Computed values

compound; symmetry; case; theory; remark; result; measured
wurtzite GaAs; P6₃mc; Hf replacing Ga, 4.17% Hf substitution; HISS; doubtful: the k-mesh, or the interpolation on it, may be too coarse; theoretical width of the largest electronic gap close to EF 1.602 eV; undoped GaAs (zincblende, F-43m): band gap = 1.43 eV
YAgCuIn; F-43m; neutral Cu-on-Y antisite, 32-atom cell, from the pure elements; HSE; doubtful: it includes the strain energy of another functional's geometry; defect formation enthalpy ΔHf 2.27 eV; -
MgNiN; P4/mmm; (110) surface, 6.6 Å film; HSE; doubtful; E_vac − EF 4.02 eV; -
hexagonal GaTe; P6₃/mmc; Cd replacing Te, 1 in every 16 substituted; r2SCAN+rVV10; doubtful: it includes the strain energy of another functional's geometry; substitution energy 2.52 eV; -